Sr2Cu(PO4)2 (C2/m, monoclinic)
functional: r2SCAN+U
ρ_calc: 3.85 g cm⁻³
E_compound − E_competing phases: -9 meV atom⁻¹

ZrZn2Ga (P4/mmm)
functional: r²SCAN
ρ_calc: 7.39 g cm⁻³
E_compound − E_competing phases: -11 meV atom⁻¹
cohesive energy: 3.34 eV/atom
Fermi-level density of states: 0.29 per eV per atom

DyMnFe (Imma)
functional: r²SCAN
ρ_calc: 8.48 g cm⁻³
Fermi-level density of states: 1.21 per eV per atom

Y2MoO6 (C2/c)
functional: r2SCAN+U
ρ_calc: 5.36 g cm⁻³
E_compound − E_competing phases: -47 meV atom⁻¹